Calculated properties

crystal & symmetry & case & functional & remark & highest zone-center phonon frequency [cm⁻¹] \\
\hline
SnPbSr$_{2}$O$_{6}$ & Fm$\bar{3}$m & - & PBEsol & without LO-TO splitting & 771 \\
Ga$_{2}$InSc$_{3}$N$_{6}$ & P3m1 & (0001) in-plane biaxial strain of -2.4% & r2SCAN & without LO-TO splitting & 713 \\